Calculated properties

Q: What does hybrid DFT (HSE06) give for Ca8SnGeP2 (I4/mmm) (at 1 GPa)?
A: The density of states within about 0.4 eV of the Fermi energy is 0.326 states/eV per atom.

When unstrained Nb3Si (A15, Pm-3n) is measured, the band gap is 0 eV (a metal, no gap).
Task: estimate the hybrid DFT (HSE06) result for A15 Nb3Si (Pm-3n) (+1% uniaxial strain along [110]).
Answer: calculated E$_{g}$ 0.00 eV

Q: What does hybrid DFT (HSE06) give for YSi2NbO8 (I-4)?
A: The calculated E$_{g}$ is 4.22 eV.

Task: estimate the DFT (PBEsol) result for In4GaP3Sb2 (R3m) (-0.8% biaxial strain in the (11-20) plane).
Answer: E$_{strained}$ − E$_{unstrained}$ 1.110 meV atom⁻¹ and ⟨σ$_{∥}$⟩ (tension positive) -0.836 GPa

Task: estimate the DFT (r2SCAN) result for tetragonal cadmium thiogallate (No. 111).
Answer: E$_{f}$ -0.85 eV/atom

Task: estimate the hybrid DFT (HSE06) result for monoclinic As1 Bi1 Ge2 Se5 (No. 8).
Answer: E$_{f}$ -0.16 eV/atom

Experiment gives GaSb (sphalerite, F-43m) at ambient pressure a band gap of 0.72 eV.
Task: estimate the WC result for zinc-blende GaSb (F-43m) (at 4 GPa).
Answer: calculated E$_{g}$ 0.44 eV

Q: What does MACE-MPA-0 (machine-learned potential) give for LiAgPb2I6 (R3)?
A: The Voigt–Reuss–Hill shear modulus is 2.26 GPa, the VRH Young's modulus is 6.49 GPa, the second-order elastic constant C$_{11}$ is 23.09 GPa, the second-order elastic constant C$_{12}$ is 15.35 GPa, the second-order elastic constant C$_{13}$ is 13.61 GPa and the second-order elastic constant C$_{33}$ is 22.15 GPa.